DFT results

r2SCAN+rVV10 gives the etch step (*Ge)2(*GeH)Ge(OH) + HCl(g) → (*Ge)2GeCl(OH) + *GeH2 (HCl breaking the Ge-Ge dimer bond) on (2×1)-reconstructed Ge(100) surface with one OH/H pair on every dimer and all OH on the same side of the row (at the Ge that starts bonded to O at 1.80, Ge at 2.44, Ge at 2.45 and Ge at 2.51 Å, whose 2.51 Å bond breaks, 1.28 nm² cell) a bond length d_Ge–Cl in the product for the bond formed in the reaction of 2.20 angstrom and a bond length d_Ge–H in the product for the bond formed in the reaction of 1.52 angstrom.